Formula & Space group & System & Method & Remark & Result \\
\hline
Ir2Sb5O12 & C2/m & on the lattice of Ir2Bi5O12 & PBEsol & - & ⟨dNN⟩ 2.075 Å; average Sb-site bond length (first coordination sphere) 2.425 Å \\
Hf4ZrS6Se4 & P3m1 & at 0.5 GPa & r2SCAN+D3(BJ) & - & directional harmonic mean hole mass ⟨1/mh*⟩⁻¹ 0.341 m_0 \\
rhombohedral GaCr2N & R-3m & - & MACE-MPA-0 (machine-learned potential) & - & elastic-constant Debye temperature TD 442.8 K \\
orthorhombic Mo3NbC4 & Fmm2 & - & rMS-RPBEl & doubtful: it includes the strain energy of another functional's geometry & ΔEf -0.1 eV/atom \\
orthorhombic Zn2PdCu3Ca & Fmm2 & (001)-plane biaxial strain: -0.8% & SevenNet-0 (machine-learned potential) & - & strain energy per atom 0.846 meV atom⁻¹; half-trace of the in-plane stress tensor (compression negative) -1.107 GPa \\
orthorhombic HfO2 (hafnium oxide) & Pmn21 & - & PBEsol & doubtful & directional harmonic mean hole mass ⟨1/mh*⟩⁻¹ 3.301 m_0 \\
rhombohedral VTa2HfC3 & R3m & - & PBEsol & - & DOS within ~0.2 eV of EF 0.745 states/eV per atom \\
monoclinic PdPt5Se12 & C2/m & - & r2SCAN+D3(BJ) & - & DOS within ~0.4 eV of EF 0.198 states/eV per atom \\
monoclinic PtCs4O4 & C2/m & - & SevenNet-0 (machine-learned potential) & - & frequency of the lowest Γ-point optical mode (negative values denote imaginary frequencies) 52.19 cm-1 \\
orthorhombic Ga2CoGd & Cmmm & - & PBEsol & - & a-axis length 4.060 Å; b-axis length 17.56 Å; cell parameter along the c axis 3.944 Å; ρ_calc 8.402 g/cc; ⟨dNN⟩ 2.541 Å \\
trigonal InSbSSe2 & P3m1 & +1% [11-20] uniaxial strain & r2SCAN+D3(BJ) & - & volume per atom 25 Å3/atom \\
orthorhombic Ni3CoZr2Ge3 & Amm2 & - & r2SCAN+SOC & - & volume per atom 14 Å3/atom \\